Simulation summary

ZrTiTa2Si4 (Pmm2); DFT-r2SCAN; average volume per atom 16.0 Å³ per atom
MoW (Cmmm), ε_biax = +1% in the (001) plane; EAM (force field); average volume per atom 16.0 Å³ per atom